bare RuAl(110), Cl atom (in ClGe; bonded to Ge) of reacted GeCl4 (split into ClGe (on Ru) and 3 × Cl (on Al and Ru)), coverage 1.00 per nm² / PBEsol ΔSCF on r2SCAN+rVV10 geometries (remark: not checked against measurements; other products may be lower; a charge-transfer final state, so the main line may lie higher) / ΔE_B(Cl 2p3/2) relative to Ge-bonded Cl in GeCl4 gas with the surface's pre-adsorption work function added -3.22 eV
(-111)-oriented monoclinic HfO2 after surface hydroxylation (2.3 × 10¹⁴ terminal and 2.3 × 10¹⁴ bridging OH groups/cm²), surface Hf atom (bonded to 6 O, and to Cl of the adsorbate; 1.6 Å below the adsorbate-free surface's top heavy atom; one of 3 alike) beside reacted SiCl4 (split into Cl3Si (on Hf and O) and Cl (on Hf)), coverage 0.76 per nm² / r2SCAN ΔSCF on r2SCAN+rVV10 geometries (remark: its lab check passed, but had no case like this; other products may be lower; less sure for a transition metal in a compound) / XPS chemical shift of Hf 4f7/2 from the substrate component 0.33 eV / initial-state contribution to the Hf 4f7/2 core-level shift relative to the substrate peak 0.24 eV / final-state component of the Hf 4f7/2 CLS (referenced to the substrate line) 0.09 eV
zinc blende AlN with La on 25% of the cation sites, stress-free, one quasi-random Al36La12N48 cell / r2SCAN meta-GGA (remark: not checked against measurements) / energy referenced to the wurtzite polymorph -100.9 meV per formula unit
wurtzite-structure AlN containing 16.7 at.% calcium and 16.7 at.% zirconium relative to total cations, (0001) film at 0% biaxial strain, one quasi-random Al32Ca8Zr8N48 cell, single domain / DFT-LDA (remark: not checked against measurements) / stress-form piezoelectric constant (e33) 2.08 C/m² / stress-form piezoelectric constant (e31) -0.78 C/m² / stress-form piezoelectric constant (e15) -0.36 C/m² / e31,f -2.02 C/m²
bare (001) face of TiSi2 in the C54 structure (Strukturbericht notation), reaction MoCp2H2 → C10H11Mo* + H* (by C-H scission, with further changes of bonds; MoCp2H2 = bis(cyclopentadienyl)dihydridomolybdenum), 1.57 nm² cell, gas at 10 Pa / transition-state theory on rev-vdW-DF2//r2SCAN+rVV10 (remark: this method missed its lab check on sticking probabilities; a higher saddle may lie on the way; the adsorbed molecule has a nearly broken bond; the slab has a lower form; with estimated vibrations) / log k (base 10, k in s⁻¹) for the surface reaction from the adsorbed state at 250 °C 10.7
Ag (Fm-3m), substrate-free layer, 3.05 nm thick, parallel to the (110) plane, 21 atomic layers, 300 K, current along [1-10] / r2SCAN meta-GGA (remark: not checked against measurements) / ballistic conductance per unit width at E − E_F = -0.2 eV 34.8 G₀/nm / ballistic conductance per unit width at E − E_F = -0.1 eV 35.5 G₀/nm / ballistic conductance per unit width at E − E_F = +0.1 eV 36.1 G₀/nm / ballistic conductance per unit width at E − E_F = +0.2 eV 36.1 G₀/nm
gaseous Hf(OtBu)4, name: tetrakis(tert-butoxo)hafnium / ωB97M-V//ωB97X-D3(BJ) / O 2p contribution to the orbital from which the electron is removed in vertical ionisation 73 % / C 2p contribution to the orbital from which the electron is removed in vertical ionisation 19 % / root-mean-square (RMS) radius of the orbital from which the electron is removed in vertical ionization 2.5 Å
Mo (110), bare, reaction GaMe3 → GaMe2* + Me* (GaMe3 = trimethylgallium) at a full inhibitor layer of (dimethylamino)trimethylsilane (bound by SiMe3(NMe2) → SiC5H14N* + ½ H2; 2.0 per nm²), 1.54 nm² cell, gas at 10 Pa / transition-state theory on optB88-vdW//r2SCAN+rVV10 (remark: not checked against measurements; from a constrained structure, not a true saddle; the inhibitors move aside, over an unknown barrier; the product can fall back, so it assumes a further step that takes 1 s; the top may be a constrained point on the way into the layer; with estimated vibrations) / lg(r_net / s⁻¹) per site, competing pathways excluded, T = 150 °C 3.6 / lg(r_net / s⁻¹) per site, competing pathways excluded, T = 250 °C 1.4 / lg(r_net / s⁻¹) per site, competing pathways excluded, T = 350 °C -1.1
amorphous hydrogenated silicon nitride (SiN:H) with 20 atomic percent hydrogen (simulation cell Si44N62H26), reaction Si-H + HF → Si-F + H2 of one molecule with one Si-H bond, at one 1.49 Å bond picked for a low product, with the attacked Si bonded to 1 H and 3 N, and the leaving H to 1 Si / rev-vdW-DF2 on r2SCAN+rVV10 geometries (remark: not checked against measurements; the glass is a bond-switching model) / pre-reactive complex energy relative to the separated reactants (free molecule and empty glass) -0.07 eV
reaction H2O* + O* → 2 OH* on Si-terminated tetragonal WSi2(112) / r2SCAN+rVV10//rev-vdW-DF2 (remark: not checked against measurements; the surface itself rearranges) / ΔE_r (each adsorbed species calculated separately) -1.42 eV
Ru (0001), bare, RuO4 adsorbed on a full inhibitor layer of butylamine (bound by BuNH2 → C4H10N* + ½ H2; 2.5 per nm²), 1.57 nm² cell / rev-vdW-DF2//r2SCAN+rVV10 (remark: not checked against measurements) / adsorption energy of the intact molecule, negative when bound -4.54 eV
RhSi (Pnma), Rh monovacancy / GGA-PBEsol (remark: the same calculation in r2SCAN missed its lab check on diffusion in compounds; a lower path may exist) / migration barrier along the a axis 2.67 eV / E_a for diffusion ∥ a, including the formation energy, stoichiometric material at 300 °C 4.89 eV / migration barrier along b 2.81 eV / activation energy for diffusion along b (formation + migration), stoichiometric crystal at 300 °C 5.03 eV / E_m along c 3.31 eV / activation energy for diffusion along c (formation + migration), stoichiometric crystal at 300 °C 5.53 eV
Si, Ag at a substitutional site, net spin 1 μB at charge 0 and 2 μB at charge -1 / r2SCAN meta-GGA (remark: the spin is unsure; such energies were too low in their lab check) / photon energy of vertical emission on electron capture at charge 0, if radiative 0.24 eV / vertical photoionization energy for electron emission from charge state -1 0.35 eV / vertical transition energy for radiative hole capture, initial charge state -1 0.42 eV / Franck-Condon photoionization energy for hole release from charge 0 0.53 eV
a 5-atom Ni cluster on Co(0001), lowest heaped or upright form / RPBE / closest Ni···Ni contact within the cluster 2.39 Å / shortest bond length to surface Co 2.34 Å / Σq_Bader over the cluster atoms -0.10 e / μ_spin(cluster), Hirshfeld 4.4 μB / cluster–support adhesion energy, E_adh (gas-phase cluster fixed in the adsorbed geometry as reference, positive for binding) 7.42 eV
a free-standing (100) film of 6 cation layers cut from rutile (P42/mnm) SnO2, 2×1 cell, with 2 HF taken up on each face per 30 Å² cell / r2SCAN+rVV10 (remark: not checked against measurements) / average cation Bader charge in cation layer 1 from the surface (averaged over both surfaces) 2.64 e / average cation Bader charge in cation layer 2 from the surface (averaged over both surfaces) 2.60 e / average cation Bader charge in cation layer 3 from the surface (averaged over both surfaces) 2.60 e
polar Pca2₁ ZrO2 with cation-site fractions of 12.5% Gd and 12.5% Nb, stress-free, one quasi-random Zr24Gd4Nb4O64 cell, uniform polarization reversal with the polar and spacer layers swapping roles / r2SCAN meta-GGA (remark: not checked against measurements) / ferroelectric switching energy barrier 14.7 meV per formula unit / energy of the polarization-reversed state with respect to the starting state, for a fixed dopant arrangement -8.2 meV per formula unit / P_s = ΔP/2 along the c axis 47.7 μC cm⁻²
Sc-substituted rutile TiO2 (16-f.u. supercell, 2 Sc_Ti, 1 oxygen vacancy), lowest arrangement found, stress-free, space group P1, the ideal rutile cell's axes a ≤ b / r2SCAN+rVV10 (remark: not checked against measurements; the rutile cell can't hold a distortion that may lower it) / lattice parameter a 4.607 Å / b lattice parameter 4.615 Å / c-axis length 2.999 Å / cell volume per formula unit 31.86 Å^3 / largest absolute difference between a cell angle and 90° 1.8 deg
alpha-quartz SiO2, S-O pair (S_O–O_i), charge 0, C1 symmetry, local vibrational mode: the only one, mainly a stretch of Si-O, in a phonon gap / r2SCAN meta-GGA (remark: its lab check passed, but had no case like this) / harmonic ¹⁶O → ¹⁸O isotope shift for the defect O atom -32.4 cm-1 / harmonic frequency shift on substituting ³⁰Si for ²⁸Si at a neighboring site 1.63 Å from the defect O atom -8.5 cm-1
bare Cu(111), reaction [C2H5S]* + Ru(EtCp)2 → EtCp* + [C2H5S]Ru(EtCp) (Ru(EtCp)2 = bis(ethylcyclopentadienyl)ruthenium) at a full inhibitor layer of ethanethiol (bound by EtSH → C2H5S* + ½ H2; 6.1 per nm²), 1.48 nm² cell / r2SCAN+rVV10 (remark: not checked against measurements; a surface atom is drawn up, over an unknown barrier) / reaction energy from the separated reactants to the separated products 4.39 eV
amorphous phase of In-Ga-Zn-O with 4:2:3 cation stoichiometry, Zn atom (neighbours O at 1.92, 1.94 and 1.96 Å; H at 1.70 Å; nearest metal Ga at 2.95 Å; 1.7 Å from the defect) at an O vacancy holding one H (charge -1; as H on metal; the missing O was bonded to 2 In and 1 Zn; nearest metals In at 1.7 Å, In at 2.1 Å, Zn at 2.1 Å, In at 3.4 Å and In at 3.5 Å) / r2SCAN ΔSCF (remark: not checked against measurements; a learned potential made the glass; metals trap two of the electrons, and in HSE06 such forms are almost never as stable as charge +1; without the cell's charged background, about 0.2 eV higher per unit of positive charge) / Zn 2p core-level binding energy shift relative to the Zn average in the defect-free film -0.25 eV
AlN, Si-on-N substitution, net spin 1 μB at charge +4 and 2 μB at charge +3 / DD-r2SCAN (remark: it has rearranged away from the named sites; one charge is never the lowest (negative U); an unsure charge correction) / mass-weighted structural difference ΔQ = (Σ m_i ΔR_i²)^½ between charge states +4 and +3 4.69 amu^½ Å / maximum atomic displacement between charge states +4 and +3 0.73 Å
β-Si3N4 (P63/m), P on N's site, on the N site with 3 Si neighbours at a mean 1.74 Å, net spin 1 μB at charge +1 and 0 μB at charge 0, in a metastable form at charge +1 / HSE06 hybrid DFT (remark: one charge is never the lowest (negative U)) / mass-weighted structural difference ΔQ = (Σ m_i ΔR_i²)^½ between charge states +1 and 0 4.37 amu^½ Å / maximum atomic displacement between charge states +1 and 0 0.70 Å
clean α-Al2O3(0001) surface with an adsorbed Ti_5 cluster, lowest form found, unreacted with the surface / GGA-PBEsol (remark: the same calculation in r2SCAN+rVV10 missed its lab check; a much lower form may have been missed) / binding energy per atom relative to isolated adatoms (positive = bound) 0.98 eV / E_(N−1) + E_1 − E_N (adsorbed clusters and isolated adatom) 0.93 eV / energy per atom relative to the bulk metal 1.23 eV / average binding energy per atom of the supported cluster, free-atom reference (positive = bound) 4.59 eV / E_frag (3 + 2 atoms, fragments adsorbed) 1.06 eV
reaction Ta(OH)4(g) + e⁻ → Ta(OH)3⁻(g) + OH(g) / r2SCAN-D4//ωB97X-D3(BJ) (remark: not checked against measurements) / thermochemical threshold at 0 K 4.57 eV